Calculations on a defect pair of Si replacing La and Ge replacing La (Si(La)–Ge(La)) in hexagonal La2O3 (charge -1, spin 1/2, about C1 symmetry, nucleus: La with 7 O at 2.36 to 2.80 Å, 3.41 Å from the atom with the most spin) with r2SCAN on HSE06 geometries (remark: this charge is never the stable one; the isotropic part lacks core polarization) yield an isotropic ¹³⁹La hyperfine coupling a of -8.21 MHz and an axial ¹³⁹La hyperfine coupling b (A∥ = a + 2b) of 3.23 MHz.